* electron-attachment-induced CO loss from gas-phase Co(SiCl3)(CO) giving Co(SiCl3)⁻: CCSD(T)//ωB97X-D3(BJ) (remark: not checked against measurements; a ground state's spin is unsure) thermochemical threshold energy at 0 K -0.08 eV
* gas-phase dissociative electron attachment e⁻ + ScCl3(PMe3) → ScCl3⁻ + PMe3: PBE0-D3(BJ)//ωB97X-D3(BJ) (remark: not checked against measurements) thermochemical threshold energy at 0 K -0.20 eV